First-principles data

TbTl₃ (space group Pm-3m); PET-OMat-S (machine-learned potential) (remark: not the ground state); formation energy: -0.3 eV/atom [measured: formation enthalpy -34.08 kcal/mol (AuCu3 type, 298 K, DTA)]
InAu₃ (space group Fm-3m); PET-OMAD-S (machine-learned potential); formation energy: -0.1 eV/atom
Sb2STe2 (space group P2/m), sheet, 1 layer; PET-OMAD-S+D3(BJ) (machine-learned potential); formation energy: 0.0 eV/atom
MnCo₃B₂ (space group Fmm2); DFT-PBEsol; formation energy: -0.3 eV/atom
ordered Ta₀.₅Nb₂.₅Se₁₂I (space group Cccm); PET-OMat-S (machine-learned potential); formation energy: -0.6 eV/atom
Nb₆Mo₅Al (space group Immm); DFT-HSE06 (remark: doubtful: it includes the strain energy of another functional's geometry); formation energy: -0.2 eV/atom
SrCa2Au (space group P4mm); DFT-HSE06 (remark: doubtful: it includes the strain energy of another functional's geometry); formation energy: -0.4 eV/atom
ScAlGe (space group I4/mmm); r²SCAN+rVV10 (remark: doubtful: it includes the strain energy of another functional's geometry); formation energy: -0.7 eV/atom
ZrCo₂Al (space group Pm-3m); MACE-MPA-0 (machine-learned potential); formation energy: -0.4 eV/atom
ordered W₀.₅Mo₀.₅SSe (space group C2/m), nanosheet, 1 layer; rev-vdW-DF2 (remark: doubtful: it includes the strain energy of another functional's geometry); formation energy: -0.7 eV/atom
ordered In₀.₂₅Ga₀.₇₅P₀.₇₅Sb₀.₂₅ (space group P3m1); DFT-PBEsol; formation energy: -0.2 eV/atom
Ba₃In₂Sb₄ (space group C2/m); MACE-MPA-0 (machine-learned potential); formation energy: -0.7 eV/atom
In₂AlPSb₂ (space group I-4m2); DFT-HSE06; formation energy: -0.2 eV/atom
BaSi2-type strontium digermanide; DFT (LDA) (remark: doubtful: it includes the strain energy of another functional's geometry); formation energy: -0.5 eV/atom
Hf6NiSe2 (space group P-62m); DFT-HSE06 (remark: doubtful: it includes the strain energy of another functional's geometry); formation energy: -0.6 eV/atom
BaScAs (space group P4/nmm); PET-MAD-S 1.6 (machine-learned potential); formation energy: -1.1 eV/atom
ordered ZnTe₀.₅Se₀.₅ (space group Pmc2₁); DFT-r2SCAN; formation energy: -0.7 eV/atom
ZrTaNi4Si4 (space group Cmmm); DFT-r2SCAN; formation energy: -0.7 eV/atom
Mn₂Co (space group I4₁/amd); MACE-MPA-0 (machine-learned potential) (remark: not the ground state); formation energy: 0.0 eV/atom
Pt₃ZnSb₂ (space group Cmcm); DFT-r2SCAN; formation energy: -0.5 eV/atom
ordered Mg₀.₂₅Cd₀.₅Zn₀.₂₅S (space group R3m); DFT-HSE06; formation energy: -1.0 eV/atom
Ca₃Ag₃As₂Sb (space group P-62m); DFT (LDA) (remark: doubtful: it includes the strain energy of another functional's geometry); formation energy: -0.8 eV/atom
ordered Mg₀.₂₅Cd₀.₆₂₅Hg₀.₁₂₅Te (space group Cm); DFT-PBEsol; formation energy: -0.5 eV/atom
Ag₃Zn₄Al₄ (space group P-1); DFT-PBEsol; formation energy: 0.0 eV/atom
BaMg₆AgAu₃ (space group Amm2); r²SCAN+D4 (remark: doubtful: it includes the strain energy of another functional's geometry); formation energy: -0.5 eV/atom
LaPdSi₂ (space group Cmcm); DFT-PBEsol; formation energy: -0.9 eV/atom
MgScPtAu (space group F-43m); DFT-r2SCAN; formation energy: -1.0 eV/atom
Mg₂InBi (space group Pmmn); DFT-r2SCAN; formation energy: -0.1 eV/atom
RuCo₂Cu (space group R3m); DFT-r2SCAN; formation energy: 0.2 eV/atom
ordered In₀.₅Al₀.₅P₀.₅Sb₀.₅ (space group P3m1); DFT-r2SCAN; formation energy: -0.3 eV/atom
SrCa2Ga9 (space group R-3m); WC (remark: doubtful: it includes the strain energy of another functional's geometry); formation energy: -0.4 eV/atom
MoRh3Zn2 (space group P4/mmm); OFR2 (remark: doubtful: it includes the strain energy of another functional's geometry); formation energy: -0.3 eV/atom